Calculated properties

[r2SCAN+rVV10+SOC] Ti2InAl (#123): density of states N(E) averaged over approximately EF ± 0.4 eV = 0.744 states/eV per atom
[TM] Ca2ScPd3As4 (#115): density of states N(E) averaged over approximately EF ± 0.4 eV = 0.381 states/eV per atom
[OFR2] Ta2Se (#129): density of states N(E) averaged over approximately EF ± 0.4 eV = 0.591 states/eV per atom
[MS0] HfSe3 (#11), Mg_Hf center, substituted fraction x = 1/8: density of states N(E) averaged over approximately EF ± 0.4 eV = 0.293 states/eV per atom
[MS-B86bl] TiNi6Ge (#123), v_Ge× center, simulation box of 32 atoms: density of states N(E) averaged over approximately EF ± 0.4 eV = 0.781 states/eV per atom
[LDA] D022 NbPd3, Ta_Nb center, substituted fraction x = 1/9: density of states N(E) averaged over approximately EF ± 0.4 eV = 0.510 states/eV per atom
[r²SCAN] Ti5Co6Zn (#71): density of states N(E) averaged over approximately EF ± 0.4 eV = 0.424 states/eV per atom, spin polarisation of the electronic states near the Fermi level = 71.01 %, arithmetic mean of the Voigt and Reuss shear moduli = 94.21 GPa, Hill-averaged Young's modulus = 237.1 GPa, maximum spin magnetic moment on a single atom = 1.232 μ_B, VRH Poisson's ratio = 0.258
[r2SCAN+rVV10] Y4SiAsS2 (P2/m), In substituting for Si, 1 in 4: density of states N(E) averaged over approximately EF ± 0.4 eV = 0.249 states/eV per atom
[HSE03] Sn3Ge2S2Se8 (#164), P_S center, substituted fraction x = 1/6: density of states N(E) averaged over approximately EF ± 0.4 eV = 0.263 states/eV per atom
[HSE06] Nb3C2 (#167), H_i× center, simulation box of 40 atoms: density of states N(E) averaged over approximately EF ± 0.4 eV = 0.362 states/eV per atom
[LDA] Ba5V5O14 (#164), S_V center (site 2 of 3), substituted fraction x = 1/5: density of states N(E) averaged over approximately EF ± 0.4 eV = 0.274 states/eV per atom, spin polarisation of the electronic states near the Fermi level = 8.88 %, M_tot per cell = 2.929 μ_B, maximum spin magnetic moment on a single atom = 1.658 μ_B
[LAK] TiNbMoAl5 (#123): density of states N(E) averaged over approximately EF ± 0.4 eV = 0.512 states/eV per atom
[r²SCAN] TiTaWRu (#99), Hf_Ti center, substituted fraction x = 1/8: density of states N(E) averaged over approximately EF ± 0.4 eV = 0.541 states/eV per atom
[PBEsol] Li2NbOsO6 (#148), Ta_Os center, substituted fraction x = 1/4 (remark: not the ground state): density of states N(E) averaged over approximately EF ± 0.4 eV = 0.295 states/eV per atom, spin polarisation of the electronic states near the Fermi level = 16.22 %, M_tot per cell = 5.513 μ_B, maximum spin magnetic moment on a single atom = 0.748 μ_B
[PBEsol] Ti2Ir9Ni (P4/mmm), neutral Ir vacancy (site 3 of 4), 48-atom cell: density of states N(E) averaged over approximately EF ± 0.4 eV = 0.965 states/eV per atom
[HSE06] Ba3Ta2O7 (I4/mmm): density of states N(E) averaged over approximately EF ± 0.4 eV = 0.215 states/eV per atom
[HSE06] TaSi2 (#153), Sc_Ta center, substituted fraction x = 1/9: density of states N(E) averaged over approximately EF ± 0.4 eV = 0.218 states/eV per atom
[HSE06] Ta5NbC6 (#164), v_C× center (site 2 of 3), simulation box of 48 atoms: density of states N(E) averaged over approximately EF ± 0.4 eV = 0.279 states/eV per atom
[HSE06] Ca2Pt4AuSn3 (#21), Cd_Sn center (5-fold site), substituted fraction x = 1/9: density of states N(E) averaged over approximately EF ± 0.4 eV = 0.328 states/eV per atom
[LDA] FeZrAs2 (#129): density of states N(E) averaged over approximately EF ± 0.4 eV = 0.634 states/eV per atom
[MS1] Zr6SnBi2 (#157), Bi_Zr× center (4-fold site), simulation box of 27 atoms: density of states N(E) averaged over approximately EF ± 0.4 eV = 0.643 states/eV per atom
[PBEsol] Au2PdCu3 (#123): density of states N(E) averaged over approximately EF ± 0.4 eV = 0.317 states/eV per atom
[HSE06] Mg3LaAl8 (#143), Mg_Al× center (site 2 of 4), simulation box of 36 atoms: density of states N(E) averaged over approximately EF ± 0.4 eV = 0.362 states/eV per atom
[HISS] delta-AuSn, Ir_Sn center, substituted fraction x = 1/16: density of states N(E) averaged over approximately EF ± 0.4 eV = 0.322 states/eV per atom
[r²SCAN] BaAg2CuF8 (#82): density of states N(E) averaged over approximately EF ± 0.4 eV = 0.242 states/eV per atom, spin polarisation of the electronic states near the Fermi level = 8.11 %, maximum spin magnetic moment on a single atom = 0.738 μ_B
[PBEsol] HfRu2FeC (#123): density of states N(E) averaged over approximately EF ± 0.4 eV = 0.510 states/eV per atom
[r²SCAN] La2Pt2SiGe3 (#38): density of states N(E) averaged over approximately EF ± 0.4 eV = 0.361 states/eV per atom, arithmetic mean of the Voigt and Reuss shear moduli = 49.97 GPa, Hill-averaged Young's modulus = 130.1 GPa, alloy formation enthalpy from the Cmcm parent compounds LaPtGe2 and LaPtSi2 = 25.40 meV atom⁻¹, VRH Poisson's ratio = 0.302, longitudinal wave speed cL in a polycrystal = 4.399 km/s
[HSEsol] La2Ru3Ni (#166), v_Ni× center, simulation box of 24 atoms: density of states N(E) averaged over approximately EF ± 0.4 eV = 0.508 states/eV per atom
[HSE06] LaYGe3 (#15), Ca_Y center, substituted fraction x = 1/6: density of states N(E) averaged over approximately EF ± 0.4 eV = 0.404 states/eV per atom
[r²SCAN] TiRh3 (Pm-3m), Pb substituting for Ti, 1 in 8: density of states N(E) averaged over approximately EF ± 0.4 eV = 0.812 states/eV per atom
[r²SCAN] Ca4Rh4SnSi2GeN4 (#6): density of states N(E) averaged over approximately EF ± 0.4 eV = 0.205 states/eV per atom, alloy formation enthalpy from the P21/m parent compounds Ca2Rh2SiGeN2 and Ca2Rh2SnSiN2 = 3.205 meV atom⁻¹
[LDA] SrLaRu2Ge2 (#99): density of states N(E) averaged over approximately EF ± 0.4 eV = 0.658 states/eV per atom